compound, space group, system, theory, remark, result
Ba3Ti2MoO9, P-3m1, "neutral O vacancy (next to 1 Mo and 1 Ti), 30-atom cell", HSE12s, -, density of states within about 0.4 eV of the Fermi energy 0.241 states/eV per atom
AlLiRb2F6, "P-3m1, trigonal", "(11-20) surface plane, t_film = 8.8 Å", DFT (PBEsol), -, VBM depth below vacuum 7.27 eV
ordered Sc0.875Al0.125N, "Pmmm, orthorhombic", "V_Sc^{×} center (site 2 of 4), 32-atom supercell", DFT (PBEsol), doubtful, net spin magnetization integrated over the cell 0.229 Bohr magnetons; largest atomic spin magnetic moment 0.051 Bohr magnetons
AsP, "P3m1, trigonal", "O_i^{×} center, 36-atom supercell", SCAN+rVV10, -, density of states within about 0.4 eV of the Fermi energy 0.186 states/eV per atom